DFT results

- hydroxylated (101) face of α-cristobalite SiO₂ with 4.9 OH nm⁻² present as single silanols, band of the Si-O stretch of O bonded to Al and Si (mixed with the Al-O stretch of O bonded to Al and Si; one mode per cell) at the reacting site after the step O-SiMe3* + AlMe3 → O-AlMe2* + SiMe4 (earlier: SiMe3(NMe2) binds at O-H and loses NMe2 as HNMe2), 1.6 nm² cell: rev-vdW-DF2 (remark: not checked against measurements; the product may have lower forms) I_IR per cell (E ⊥ surface) 180 km/mol
- gas-phase Ir(hfac)(CO)₂ + CH₄ oxidative addition yielding IrH(hfac)(CH₃)(CO)₂, hfac: hexafluoroacetylacetonate: ωB97M-V//ωB97X-D3(BJ) Eckart tunneling coefficient of the highest-lying transition state at 100 °C 1.9, Eckart tunneling coefficient of the highest-lying transition state at 200 °C 1.5, Eckart tunneling coefficient of the highest-lying transition state at 300 °C 1.3, Eckart tunneling coefficient of the highest-lying transition state at 400 °C 1.2
- bare W(110), surface W atom (bonded to 10 W, and to Al of the adsorbate; level with the adsorbate-free surface's top heavy atom) beside intact adsorbed AlMe2Cl, coverage 0.88 per nm²: PBEsol ΔSCF on r²SCAN+rVV10 geometries (remark: its lab check passed, but had no case like this; at best metastable, as a reacted form is lower) E_B(W 4f7/2) (E_F = 0, calibrated to one experimental line) 31.06 eV, ΔBE(W 4f7/2) vs. the substrate peak -0.33 eV
- an O vacancy with added NH near the interface of amorphous HfO2 on monolayer WS2, 1.1 Å into the amorphous HfO2 from interface 1: HSE06+D3(BJ) (remark: one site in one model; the passivant doesn't stay bonded at the defect) spin-only total magnetic moment of the supercell, charge state +3 1 Bohr magnetons, maximum on-site spin moment from Hirshfeld partitioning, on N, charge state +3 0.58 Bohr magnetons
- reconstruction of clean monoclinic HfO₂(001) in which 2 Br were then put in place of O at 0.9 per nm², recoil ejection of Br from the surface, kick along the outward normal to the Br atom, which has 3 Br-Hf bonds to the surface and lies 0.69 Å below the highest atom, 1.06 nm² cell at 0 K: r²SCAN (remark: not checked against measurements) energy cost of removing a neutral bromine atom with all atomic positions fixed 5.53 eV
- cubic GaAs, substitutional fluorine impurity at the arsenic site, net spin 0 μB at charge +2 and 1 μB at charge +1: DD-r²SCAN (remark: one charge is never the lowest (negative U); such barriers missed their lab check, and real ones can be far lower) Marcus barrier for hole capture in charge state +1 0.04 eV
- tetragonal (P42/nmc) ZrO2 with Mg on 6.25% of the cation sites and Ta on 12.5% of the cation sites, stress-free, one quasi-random Zr26Ta4Mg2O64 cell: r²SCAN+rVV10 average effective coordination number of O 3.2, average bond length of O 2.120 angstrom
- substitutional F at a top-layer Al site of the Al-terminated NiAl(100) surface: rev-vdW-DF2 (remark: metastable, as the impurity lies over 1 eV lower away from the site) h_F above the clean-surface top atomic plane -0.71 angstrom, F displacement from the ideal lattice site 0.71 angstrom, nearest-neighbor F–Al distance 1.94 angstrom, nearest-neighbor F–Ni distance 2.35 angstrom, Bader charge on F -0.88 e, maximum relaxation distance of any host atom 0.25 angstrom
- amorphous In-Ga mixed oxide with a molar In-to-Ga ratio of 1:2, O atom (bonded to 2 In and 2 Ga; 3.52 Å from the defect) at an O vacancy holding two H (charge +2; as one H on metal and a hydroxyl; the missing O was bonded to 3 Ga; nearest metals Ga at 2.0 Å, Ga at 2.1 Å, Ga at 2.3 Å, Ga at 2.8 Å and Ga at 3.1 Å): HSE06 on r²SCAN geometries (remark: such values missed their lab check; a learned potential made the glass) nuclear quadrupole coupling constant C_Q of ¹⁷O 4.54 MHz
- cubic CoSi₂ (space group Fm3̄m), one F atom captured by the Si monovacancy, F next to 1 Si and 2 Co, including the vacancy's formation, F taken from F2 gas, removed Si referred to the pure element: PBEsol on rescaled r²SCAN geometries (remark: not checked against measurements) E_sol (no ZPE) 0.84 eV, energy of dissolution (r2SCAN ZPVE included) 0.87 eV
- 4H-SiC, substitutional beryllium impurity at the carbon site, 4H polytype, charge +3, spin 1/2, on the quasi-cubic site of C, about C1 symmetry, nucleus: Si with 4 C at 1.87 to 1.89 Å, 3.07 Å from the atom with the most spin: PBEsol on HSE06 geometries integrated spin magnetization in the atom's Voronoi volume 0.008 electrons
- ferroelectric o-phase (Pca21) Hf₀.₅Zr₀.₅O₂ (001) layer between two grounded O-terminated IrO₂ (100) contacts, 8 cation planes thick, ordered alloy, rutile IrO2 strained to fit the film, abrupt single-domain model, polarization counted from cubic fluorite, with 1 O removed for each outermost cation at its top interface, polarized away from the top interface: PBEsol with a finer k-mesh on r²SCAN+rVV10 geometries (remark: not checked against measurements; an electrode reconstructed; the reference film became distorted at an interface; includes any change in the interface's reconstruction) uncorrected energy cost of removing oxygen from the stoichiometric interface, with O₂ at 0 K as reference 3.00 eV per O removed
- gas-phase ligand metathesis Ir(acac)(CO)₂ + GeH₄ → IrH(CO)₂ + GeH₃OC(CH₃)(CHC(CH₃)(O)), acac: acetylacetonate: PBE0-D3(BJ)//ωB97X-D3(BJ) (remark: not checked against measurements) enthalpy change from reactants to products at 298 K 205.9 kJ/mol
- a parallel bilayer of WSi2N4 sliding from AbBcBbA BcCaCcB to AbBcBbA CaAbAaC stacking, under a vertical pressure of 8 GPa, sites lettered from the bottom, anions in capitals: LDA (remark: the same calculation in r2SCAN+rVV10 missed its lab check) shear soliton width (Frenkel-Kontorova model) 4.01 nm
- Al(iPr-amd)(CH₃)(ads) → Al(CH₃)(ads) + iPr-amd(ads) on Ni₂Al₃(101̄1) with Al termination, iPr-amd: N,N'-diisopropylacetamidinate: harmonic transition-state theory on rev-vdW-DF2 (remark: this method missed its lab check on barriers; DFT didn't follow the whole path) log10(k_f/s⁻¹) at 200 °C -1.1, log10(k_f/s⁻¹) at 300 °C 1.3, log10(k_f/s⁻¹) at 400 °C 3.0, log10 k_b (s⁻¹ per site, unit coverages) at 300 °C -1.3
- cubic Ga₃AlP₄ (space group P4̄3m), substitutional niobium impurity at the aluminum site, an ordered alloy: r²SCAN with HSE06 band edges (remark: such peaks were too low in GaN) luminescence peak if a centre of charge +1 captures an electron radiatively 1.46 eV